{"compound": "DyThNi3P3O", "space_group": "P4/nmm, tetragonal", "method": "Meep, on r²SCAN", "wire-grid polarisation extinction ratio for 193 nm light [dB]": 34.0, "wire grid polarizer transmission (193 nm) [%]": 25}
{"compound": "NiBe3", "space_group": "Fm-3m", "method": "r2SCAN meta-GGA", "atomic volume [Å³/atom]": 8}